[hybrid DFT (HSE06)] H-decorated V_N near the interface between Al₂O₃ and GaN(0001), d = 4.1 Å into GaN, interface 1: Ga-polar GaN(0001)/Al₂O₃ (remark: one site in one model; the passivant doesn't stay bonded at the defect; its depth differs with its charge; this method missed its lab check): isotropic Ga-69 hyperfine coupling of the atom with the most spin (charge state +3) = 280.6 MHz
[hybrid DFT (HSE06)] nitrogen vacancy with an added fluorine atom near the interface of Si₃N₄ deposited on the polar faces of Al₀.₂₅Ga₀.₇₅N, 1.4 Å into Al₀.₂₅Ga₀.₇₅N from its metal-face (0001) plane, which forms interface 1 with Si₃N₄ (remark: one site in one model; this method missed its lab check): isotropic Ga-69 hyperfine coupling of the atom with the most spin (charge state +1) = 1821.9 MHz
[hybrid DFT (HSE06)] near-interface N vacancy in SiO₂/GaN(11̄00), z = 0.5 Å into GaN, with z = 0 at interface 1, site surrounded by 3 Ga and 1 Si nearest neighbours (remark: one site in one model; this method missed its lab check): isotropic Ga-69 hyperfine coupling of the atom with the most spin (charge state -2) = 2473.3 MHz